DFT results

(112̄0) slab in vacuum with 5 cation layers cleaved from bulk wurtzite GaN (space group P6_3mc), without adsorbed species by r2SCAN on r2SCAN+rVV10 geometries (remark: not checked against measurements) => surface formation energy (mean of both faces) 1.97 J/m2, relative energy (bulk P63mc wurtzite taken as zero) 704.0 meV per cation, absolute electrostatic potential energy difference between the vacuum regions on either side of the slab 0.00 eV
CH₃CH dissociation into CH₃ and CH on the Si-terminated (011) surface of MnP-type RhSi (lattice axes b < a < c) by rev-vdW-DF2 (remark: not checked against measurements) => reaction energy at infinite separation of the adsorbed species 0.36 eV
AlMe2(OiPr) adsorbed on bare Ru(0001), coverage 0.99 per nm², intact by r2SCAN+rVV10 (remark: at best metastable, as a reacted form is lower in r2SCAN+rVV10) => net Bader charge of the adsorbate 0.25 e, Δφ upon adsorption -1.28 eV
ethanol adsorbed on clean Ti(0001), molecular adsorbate, areal density 0.84 nm⁻² by rev-vdW-DF2 (remark: the same calculation in r2SCAN+rVV10 missed its lab check; the program warned about an electronic state; at best metastable, as a reacted form is lower in r2SCAN+rVV10) => adsorption energy E_ads (negative = exothermic) -1.14 eV
dissociative electron attachment to gas-phase V(SH) giving SH⁻ and V by ωB97M-V//ωB97X-D3(BJ) (remark: not checked against measurements; a ground state's spin is unsure) => Eth (thermochemical, 0 K) 0.86 eV
amorphous In-Ga-Zn oxide (In:Ga:Zn = 1:3:2), Zn atom (bonded to 4 O at 1.92 to 2.06 Å) (the higher in coupling of 2 such), defect-free, quenched sample 3 by LAK on r2SCAN geometries (remark: such values missed their lab check; a learned potential made the glass) => C_Q(⁶⁷Zn) 33.4 MHz
monoclinic Ga₂O₃, fluorine interstitial (Fᵢ) by HSE06 hybrid DFT (remark: a lower state may be missing; the guest may have taken a host atom's site; the carriers may be the host's own; a charge may not be stable; the host's gap may be too narrow; this method missed its lab check) => transition level ε(+3/+2) measured from the VBM 0.49 eV, transition level ε(+3/+2) measured down from the CBM 3.73 eV
bond-breaking attack of water aided by F⁻ on the Si–Si bond of the Si model cluster Si(SiH₃)(OH)₂-SiH₃ in aqueous solution, 3 additional explicit water molecules, 1 M etchant, associative mechanism by PBE0-D3(BJ)/SMD//B3LYP-D4 (remark: this method missed its lab check; the change with temperature is unreliable) => decadic logarithm of the Eyring–Polanyi rate per bond in s⁻¹ at 80 °C with etchant at 1 mol dm⁻³ 0.4
ion-pair dissociation of gaseous PBr into P⁺ and Br⁻ by electron impact by B2GP-PLYP-D3(BJ)//ωB97X-D3(BJ) (remark: not checked against measurements) => Eth (thermochemical, 0 K) 9.81 eV
amorphous SiO₂ capped with amorphous Al₂O₃, O atom (bonded to 3 Al at 1.77 to 1.88 Å; 2.3 Å from the defect's centre; 3.7 Å into the amorphous Al2O3 from the interface) at interstitial H (charge -1; 2.2 Å into the amorphous Al2O3 from the interface) in a stack by HSE06 ΔSCF (remark: atoms' shifts narrowly missed their lab check; one small model of the interface; includes a wider rearrangement of the stack) => ΔBE (O 1s, same atom, with defect minus without) 0.47 eV
gas-phase reaction SiBr3Cl → SiBr3 + Cl by RPBE//PBE0-D3(BJ) (remark: not checked against measurements) => enthalpy change for the reaction at 298 K 387.7 kJ mol⁻¹
gaseous PtH, name: platinum monohydride by ωB97M-V//ωB97X-D3(BJ) => Pt 6s character of the excess-electron orbital in the relaxed anion 62 %, Pt 5d character of the excess-electron orbital in the relaxed anion 36 %, excess-electron orbital RMS radius (optimised anion) 1.8 angstrom
amorphous oxide of indium and niobium, metal atomic ratio 5:1 by HSE06 hybrid DFT (remark: a learned potential made the glass; not checked against measurements; this method's gaps are too narrow, to judge by measurements on In-Ga-Zn oxides; larger cells give narrower gaps) => theoretical band gap with tail states 2.71 eV
gas-phase protolysis WH2Cp2 + CH3OH → WH2(CH3O)Cp + CpH by PBE0-D3(BJ)//ωB97X-D3(BJ) (remark: the same calculation in ωB97M-V missed its lab check on transition metals' reaction enthalpies) => molar reaction enthalpy ΔrH at T = 298 K 133.3 kJ mol⁻¹
β-Si₃N₄, substitutional boron on the silicon site complexed with substitutional oxygen on the nitrogen site (B_Si–O_N), energetically preferred configuration in each charge state by HSE06 hybrid DFT (remark: not checked against measurements) => minimum principal component of the elastic dipole tensor for q = 0 (positive = expansive) -14.3 eV, intermediate eigenvalue of the elastic dipole tensor in charge state 0 (positive for lattice expansion) -8.9 eV, maximum eigenvalue of the elastic dipole tensor Pij for q = 0 (positive = expansive) 1.7 eV
gas-phase reaction GeMe3(hfac) → GeMe3 + hfac, hfac: hexafluoroacetylacetonato by a collision-limit estimate on ωB97M(2)//PBE0-D3(BJ) (remark: not checked against measurements) => upper limit of log10 k∞ (k∞ in s⁻¹) at 200 °C -21.3, upper limit of log10 k∞ (k∞ in s⁻¹) at 300 °C -14.0, upper limit of log10 k∞ (k∞ in s⁻¹) at 400 °C -8.9
Cl + Rb system (two neutral atoms in free space), lowest-lying state found, measured from the free-atom dissociation limit by scalar-relativistic MP2 (remark: not checked against measurements) => energy relative to the separated atoms at R = 0.9 Å 193.0 eV, energy relative to the separated atoms at R = 1 Å 129.9 eV, energy relative to the separated atoms at R = 1.1 Å 86.83 eV, energy relative to the separated atoms at R = 1.2 Å 58.19 eV, energy relative to the separated atoms at R = 1.3 Å 40.03 eV, energy relative to the separated atoms at R = 1.4 Å 28.68 eV
Si(110) surface with each topmost Si atom capped by one hydrogen atom, reaction Si-H* + aniline → Si-NHPh* + H2, surface cell area 1.25 nm² by ωB97M-V//r2SCAN+rVV10 (remark: not checked against measurements) => E(adsorbed products) − E(separated reactants) -0.50 eV, E(separated products) − E(separated reactants) -0.42 eV, desorption energy of the gaseous by-product 0.07 eV
non-crystalline Ga-Zn oxide of metal composition Ga:Zn = 2:1, Ga atom (neighbours O at 1.78, 1.82, 1.89 and 2.00 Å; nearest metal Ga at 2.75 Å; 2.42 Å from the defect) at an O vacancy (charge +1; the missing O was bonded to 2 Ga and 1 Zn; nearest metals Ga at 1.5 Å, Zn at 2.3 Å, Ga at 2.4 Å, Ga at 3.0 Å and Ga at 3.1 Å) by r2SCAN meta-GGA (remark: not checked against measurements; a learned potential made the glass; this method's Ga and In couplings were 30 to 70% too small in two measured radicals; the isotropic part lacks core polarization; this form is never the stable one in HSE06) => isotropic hyperfine parameter for ⁶⁹Ga 29.7 MHz, smallest-magnitude ⁶⁹Ga A-tensor principal value 18.6 MHz, ⁶⁹Ga hyperfine coupling Ayy (intermediate-magnitude principal value) 18.9 MHz, principal value of A(⁶⁹Ga) with the largest magnitude 51.6 MHz
amorphous InGaZnO4, In atom (bonded to 5 O; to 6 O without the defect; 3.43 Å from the defect) (the higher in coupling of 2 such) at interstitial H (charge -1; as a hydroxyl; nearest metals Zn at 2.4 Å, Zn at 2.4 Å, Zn at 2.4 Å, Zn at 2.9 Å and Zn at 3.0 Å) by r2SCAN meta-GGA (remark: such values missed their lab check, which had only other elements; a learned potential made the glass; metals trap two of the electrons, and in HSE06 such forms are almost never as stable as charge +1; includes a lasting rearrangement of the glass) => QCC C_Q for In-115 272 MHz, EFG asymmetry parameter η 0.27
aqueous cleavage of the Ga-N bond of Ga(OH)2(H2O)-NHGa(OH)2(H2O) (a cluster model of GaN) by H2O2 (keeping its O-O bond), extra explicit waters: 3, etchant: 1 M, path: new group binds to the metal first by ωB97M-V/SMD//B3LYP-D4 (remark: this method missed its lab check; the change with temperature is unreliable; the metal has fewer neighbors than in many solids, so may react far more easily than its film; the metal may hold too few waters; ωB97M-V's barriers on metals are below measured ones; forms with a further bridge, which can be much lower, were left out) => Gibbs free energy barrier at 80 °C (largest rise from the reactants or any preceding minimum) 76.2 kJ mol⁻¹, decadic logarithm of the Eyring–Polanyi rate per bond in s⁻¹ at 80 °C with etchant at 1 mol dm⁻³ 1.6
Ru(0001)/a-HfO₂/Ru(0001), O atom (bonded to 3 Hf at 2.01 to 2.14 Å; 5.0 Å into the amorphous HfO2 from the electrode's outer plane) in a stack by PBEsol ΔSCF on r2SCAN geometries (remark: atoms' shifts narrowly missed their lab check; one small model of the interface; the stack has a lower, rebuilt form; the oxide's binding energies are probably too high) => EB(O 1s) relative to EF, calibrated to one measured peak 530.49 eV
reaction N2* → 2 N* on Ni-terminated δ-Ni2Si(100) (axes b < a < c) by r2SCAN+rVV10//rev-vdW-DF2 (remark: not checked against measurements) => reaction energy at infinite separation of the adsorbed species 0.86 eV
chlorinated rutile TiO2(110), with 2.6 terminal Cl and 2.6 bridging Cl per nm², surface Cl atom (bonded to 2 Ti; 0.6 Å below the surface's top heavy atom; one of 3 alike) by PBEsol ΔSCF on r2SCAN+rVV10 geometries (remark: its lab check passed, but had no case like this) => vacuum-referenced Cl 2p3/2 core-level binding energy calibrated against one experimental peak 204.64 eV
gas-phase reaction HfCl4 + B(OH)(OSiH3)2 → Hf(OB(OSiH3)2)Cl3 + HCl, second reactant: a molecular model of boron's hydroxyl; surface modeled: silica by transition-state theory with Eckart tunneling on PW6B95-D3(BJ)//ωB97X-D3(BJ) (remark: not checked against measurements; another of the model's groups binds in the highest saddle, which may lie too low) => log10 of the high-pressure-limit rate constant (cm³ molecule⁻¹ s⁻¹) at 100 °C -16.0, log10 of the high-pressure-limit rate constant (cm³ molecule⁻¹ s⁻¹) at 200 °C -15.9, log10 of the high-pressure-limit rate constant (cm³ molecule⁻¹ s⁻¹) at 300 °C -15.8, log10 of the high-pressure-limit rate constant (cm³ molecule⁻¹ s⁻¹) at 400 °C -15.7
wurtzite-type GaN with boron substituted on 4.17% of the cation sites, (0001)-oriented film at +2% biaxial strain, single Ga₄₆B₂N₄₈ special quasirandom structure by r2SCAN+rVV10 (remark: this method missed its lab check) => ε∞ perpendicular to c 5.56, high-frequency relative permittivity ε∞ along c 5.56
an adatom of Al on free-standing monolayer 1T-PtSe2 by dielectric-dependent range-separated hybrid r2SCAN (remark: the same atoms are lower as another defect; such values missed their lab check) => transition level ε(+2/+1) measured from the VBM -0.12 eV, transition level ε(+2/+1) measured down from the CBM 2.60 eV, Fermi-level position of the +2/+1 charge-state transition, with the vacuum level as zero -6.57 eV
gas-phase reaction CoCp(CO)(NCMe) → CoCp(CO) + MeCN, NCMe: acetonitrile by a collision-limit estimate on CCSD(T)//PBE0-D3(BJ) (remark: not checked against measurements; a ground state's spin is unsure; a large T1 diagnostic) => upper limit of log10 k∞ (k∞ in s⁻¹) at 200 °C 7.9, upper limit of log10 k∞ (k∞ in s⁻¹) at 300 °C 9.7, upper limit of log10 k∞ (k∞ in s⁻¹) at 400 °C 11.0
P4mm BaTiO₃(001) ferroelectric capacitor with SrO-terminated SrRuO₃(001) top and bottom electrodes in short circuit, 17 cation-containing layers, TiO₂ facing the electrodes, film at -3% equibiaxial strain, cubic SrRuO₃ perovskite strained into registry with it, atomically abrupt, monodomain by LDA on r2SCAN+rVV10 geometries (remark: the same calculation in r2SCAN+rVV10 missed its lab check; sensitive to spin; carriers spilled into the film in r2SCAN+rVV10, so barriers and fields reflect a pinned band edge, not the interface; includes any change in the interface's bonding) => ferroelectric modulation of the electron barrier height (polarisation away from minus towards the electrode) 1.27 eV
rutile TiO2 with 4 F for O and 1 Ti vacancy in 8 formula units, lowest arrangement found, stress-free, space group C2/m, the ideal rutile cell's axes a ≤ b, single domain at 0 K and fixed strain by DFT-LDA (remark: the same calculation in r2SCAN+rVV10 missed its lab check; undoped rutile TiO2 comes out much too soft) => secant permittivity along b between ±1 MV/cm 70.7, P(1 MV/cm) − P(0) along b 6.17 μC cm⁻², stored energy density at 1 MV/cm along the b axis 3.05 J/cm³
V_O in the m-HfO₂(010)/W(110) stack (two W(110) electrodes, O excess of 5.6 nm⁻²), interface 2, m-HfO₂ side, 9.1 Å from the electrode's surface plane, site bonded to 3 Hf, 9.4×10¹³ /cm² by r2SCAN meta-GGA (remark: one site in one model; not checked against measurements) => formation energy with EF at the electrode Fermi level, relative to O₂ molecules 6.79 eV, O scavenging energy with the electrode interior taking up this site's O interstitially (negative = energy gain) 6.95 eV, energy to move O from this site to the nearer interface (negative if favorable) 2.92 eV
an isolated pair of neutral Xe and Pb atoms, lowest electronic state found, relative to the separate atoms by scalar-relativistic r2SCAN (remark: not checked against measurements; lacks spin-orbit coupling, which matters here) => energy relative to the separated atoms at R = 3.25 Å -0.122 eV